When trigonal CdHg3Zn4Te8 (P3m1, #156) is calculated with DFT (PBEsol) (remark: without LO-TO splitting), the top optical phonon is 189 cm-1.

When Co2Ni2GeSi (P4mm) is calculated with HSE06 hybrid DFT, the calculated band gap is 0.00 eV.